Computed values

With r2SCAN+rVV10 shifted to the HSE06 gap, we obtain for monoclinic Rb2Zn2Te2S (C2/m) a static refractive index n(0) of 2.30, a high-frequency dielectric constant of 5.31, a RI at 589 nm of 2.48, an optical birefringence (λ → ∞) of 0.124, a Δn(589 nm) of 0.197 and a lowest photon energy with direct absorption coefficient α_dir ≥ 1 μm⁻¹ of 2.70 eV.
With DFT-r2SCAN, we obtain for monoclinic Ac2CuP2O (C2/m) a computed minimum direct energy gap of 0.27 eV and a computed SOC-corrected band gap of 0.16 eV.
Calculations on EuAtCl (Pnma) with r2SCAN+rVV10 shifted to the HSE06 gap yield a lowest photon energy with direct absorption coefficient α_dir ≥ 1 μm⁻¹ of 3.39 eV, a computed offset of the absorption onset above the band gap of 0.20 eV, a lowest photon energy with direct absorption coefficient α_dir ≥ 10 μm⁻¹ of 4.09 eV, an α at 589 nm (direct transitions only) of 0.00 per μm and an ideal solar conversion efficiency of a 0.5 micron thick PV cell without phonon-assisted absorption of 1.8 %.
Calculations on La3Pd4Si2 (C2/m) with DFT-r2SCAN yield an elastic constant C11 of 119 GPa, an elastic constant C12 of 77.6 GPa, an elastic constant C13 of 73.1 GPa, an elastic constant C22 of 147 GPa, an elastic constant C23 of 83.2 GPa and an elastic constant C33 of 117 GPa.
With DFT-r2SCAN, we obtain for CePu2PN5 (I4/mcm) a μ_0M_s of 1.00 T and a spin polarisation P(E_F) of 100 %.
Calculations on orthorhombic SrPt2Ga4 (Pnma) with DFT-r2SCAN yield an electric field gradient V_zz at Sr of 3.33 ×10²¹ V/m², a η of the EFG at Sr of 0.75, an unsigned quadrupole coupling constant (QCC) of Sr of 24.6 MHz and a Sr NQR frequency ν_NQR (highest line) of 3.90 MHz.
Calculations on C8H10CdClN5O2S2 (P21) with r2SCAN+rVV10 shifted to the HSE06 gap yield a refractive index at 589 nm at 8° to the c axis of 1.84, a n_b(589 nm) of 1.87 and a n(589 nm) nearly ⊥ bc of 2.03.
With DFT-r2SCAN, we obtain for La3Cu2Zn (P4/mmm) an absorption cross section per unit volume of a small sphere in water from 400 to 700 nm of 22 μm²/μm³ and an absorption cross section per unit volume of a small sphere in water from 700 to 1350 nm of 6.6 μm²/μm³.
Calculations on Sr2Au3Zn4Ga (P-4m2) with DFT-r2SCAN yield a density of states at the Fermi level of 0.45 per eV per atom.
Calculations on hexagonal La2B3Cl (P-6m2) with DFT-r2SCAN yield an ε_1 at 633 nm of 4.2 and an absorptive part ε_2 of the complex permittivity for 633 nm light of 14.
With DFT-r2SCAN, we obtain for tetragonal Y2Rh4GaSi3 (P-4m2) a 4p orbital population per Ga atom (occupied states) of 2.1, a barycentre of the filled part of the Ga 4p band referenced to the Fermi energy of -3.64 eV, a 3p orbital population per Si atom (occupied states) of 2.8 and a barycentre of the filled part of the Si 3p band referenced to the Fermi energy of -3.81 eV.
With DFT-r2SCAN, we obtain for hexagonal Hf2RhAl3 (P63/mmc) an elastic constant C11 of 260 GPa, an elastic constant C12 of 87.6 GPa, an elastic constant C13 of 92.8 GPa, an elastic constant C33 of 283 GPa and an elastic constant C44 of 108 GPa.
Calculations on BaCu2Ga (R-3m) with DFT-r2SCAN yield a product of resistivity and electron mean free path along the least favourable axis of 53.0 ×10⁻¹⁶ Ω m².
With r2SCAN+rVV10, we obtain for IrSbXeF12 (Cc) a m_h* along a of 6.5 m_e.
With DFT-r2SCAN, we obtain for tetragonal HfTiIr2 (P4/mmm) a Fermi-level density of states g(E_F) in the presence of SOC of 0.82 per eV per atom and a cohesive energy per atom with spin-orbit coupling (SOC) of 6.79 eV atom⁻¹.
With DFT-r2SCAN, we obtain for monoclinic KCuTiS3 (P21/m) a V/N of 20.7 Å^3/atom.